When AuCuSi (F-43m) is calculated with PBEsol, the average DOS within approximately ±0.2 eV of the Fermi level is 0.359 states/eV per atom, the ⟨v_F⟩ is 11.17 10⁵ m/s, the isotropic shear modulus μ (Hill approximation) is 31.40 GPa, the Hill Young's modulus E_H is 87.61 GPa, the c11 is 170.4 GPa and the c12 is 123.0 GPa.
When a (101) slab of Ir2AuSi2 (I4/mmm, #139) (film thickness 3.5 Å) is calculated with r2SCAN (remark: doubtful), the average DOS within approximately ±0.2 eV of the Fermi level is 0.301 states/eV per atom.
We ran HSE12s+SOC on ZrTi2Nb6 (C2/m) and found that its average DOS within approximately ±0.2 eV of the Fermi level is 1.241 states/eV per atom.
We ran PBEsol on a (010) slab of Ni3AgSn2Sb (Cm, #8) (film thickness 8.2 Å) and found that its average DOS within approximately ±0.2 eV of the Fermi level is 0.656 states/eV per atom.
We ran HSEsol+SOC on a (11-20) slab of LaYPS (R3m, #160) (film thickness 4.0 Å) (remark: doubtful) and found that its average DOS within approximately ±0.2 eV of the Fermi level is 0.496 states/eV per atom.
We ran PBEsol on SrCaSi4 (I-4m2, #119) and found that its average DOS within approximately ±0.2 eV of the Fermi level is 0.267 states/eV per atom.
When a (001) slab of NiBiSe (P213, #198) (film thickness 12.3 Å) is calculated with r2SCAN, the average DOS within approximately ±0.2 eV of the Fermi level is 0.499 states/eV per atom.
We ran LDA on a (100) slab of InBi (P4/nmm, #129) (film thickness 4.9 Å) (remark: doubtful) and found that its average DOS within approximately ±0.2 eV of the Fermi level is 0.245 states/eV per atom.
When a (100) slab of YMnFeSi2 (I-4m2, #119) (film thickness 3.8 Å) is calculated with LDA, the average DOS within approximately ±0.2 eV of the Fermi level is 1.020 states/eV per atom, the spin polarisation near the Fermi level is -29.64 % and the maximum site-projected spin moment is 2.921 μB.
We ran LDA on a (111) slab of AuCu3-type Pu3Ga (film thickness 5.1 Å) (remark: not the ground state) and found that its average DOS within approximately ±0.2 eV of the Fermi level is 4.308 states/eV per atom and its spin polarisation near the Fermi level is 72.67 %.
When RhCu2 (P-3m1, #164) is calculated with OFR2, the average DOS within approximately ±0.2 eV of the Fermi level is 0.815 states/eV per atom and the ⟨v_F⟩ is 3.870 10⁵ m/s.
We ran r2SCAN on GaSn2Bi (I-42d, #122) and found that its average DOS within approximately ±0.2 eV of the Fermi level is 0.082 states/eV per atom.
When a (100) film of Pt5Ag6 (about 9 Å thick ({211} on the underlying cubic axes), with Au for the outermost Pt) is calculated with HSE03, the average DOS within approximately ±0.2 eV of the Fermi level is 0.313 states/eV per atom.
We ran vdW-DF-C09 on a (001) slab of AgCu2Al (Pmmn, #59) (film thickness 14.0 Å) and found that its average DOS within approximately ±0.2 eV of the Fermi level is 0.278 states/eV per atom.
When a (11-20) film of Ir2CoAl (ca. 8 Å thick, outermost aluminum exchanged for copper) is calculated with HSE06, the average DOS within approximately ±0.2 eV of the Fermi level is 0.397 states/eV per atom, the spin polarisation near the Fermi level is 15.52 % and the maximum site-projected spin moment is 2.227 μB.
We ran r2SCAN on a (100) film of Ti2RuSi2 (roughly 9 angstroms thick, using the ordered phase's crystallographic axes, outermost titanium atoms replaced by hafnium) and found that its average DOS within approximately ±0.2 eV of the Fermi level is 0.553 states/eV per atom.
When a (100) slab of VIr5 (Cmmm, #65) (film thickness 7.6 Å) is calculated with HSE06, the average DOS within approximately ±0.2 eV of the Fermi level is 0.744 states/eV per atom.
We ran PBEsol on Sc3CoIn3Ge2 (P-62m, #189) and found that its average DOS within approximately ±0.2 eV of the Fermi level is 0.373 states/eV per atom.
We ran PBEsol on a (001) slab of Ta6WC7 (C2/m, #12) (film thickness 13.9 Å) and found that its average DOS within approximately ±0.2 eV of the Fermi level is 0.327 states/eV per atom.
We ran BLYP on Sr6AlSb2 (P-62m, #189) and found that its average DOS within approximately ±0.2 eV of the Fermi level is 0.769 states/eV per atom.
We ran PBEsol on a (110) slab of Pt2PdCu3 (P4/mmm, #123) (film thickness 5.8 Å) and found that its average DOS within approximately ±0.2 eV of the Fermi level is 0.984 states/eV per atom.
We ran vdW-DF-C09 on Hf2PdCu2 (P4/mbm, #127) and found that its average DOS within approximately ±0.2 eV of the Fermi level is 0.782 states/eV per atom.
When a (110) slab of Y2PtIn (P4/mmm, #123) (film thickness 10.0 Å) is calculated with HISS, the average DOS within approximately ±0.2 eV of the Fermi level is 0.410 states/eV per atom.
We ran WC on a (0001) slab of SnNi2Se3 (P-3m1, #164) (film thickness 10.1 Å) and found that its average DOS within approximately ±0.2 eV of the Fermi level is 0.655 states/eV per atom.